Simulation summary

Ni5BiTe2 in I4/mmm was studied in rVV10 (remark: without LO-TO splitting), where its highest optical phonon frequency at Γ equals 225 1/cm.